the reaction HCOOH* → CHOH* + O* on Mo(321) precovered with 1.8 acac per nm², 1.67 nm² cell, acac: acetylacetonate by rev-vdW-DF2 (remark: the layer has a lower arrangement that the search missed) → O-C bond length in the transition state (breaking bond) 1.76 Å, absolute value of the transition-state imaginary frequency, frozen slab 534 1/cm, transition-state net Bader charge of the adsorbate -1.30 e, zero-point energy contribution to the forward activation barrier -0.12 eV